monoclinic Br6CuRu [C2/m] | r2SCAN+rVV10 | mean atomic volume: 26.6 A^3/atom
cubic Ba2EuO6Sb [Fm-3m] | r2SCAN | net spin moment: 0.60 μ_B/atom
orthorhombic Al2CuY [Cmcm] | r2SCAN | Im ε_inter at ħω = 0.5 eV: 64 | Im ε_inter at ħω = 0.75 eV: 35 | Im ε_inter at ħω = 1 eV: 20 | Im ε_inter at ħω = 1.25 eV: 14 | Im ε_inter at ħω = 1.5 eV: 12 | Im ε_inter at ħω = 2 eV: 10
tetragonal BaMo2O8Sr [I-4m2] | r2SCAN | in-plane (ab) hole effective mass: 3.4 m_0 | hole effective mass along [001]: 5.1 m_0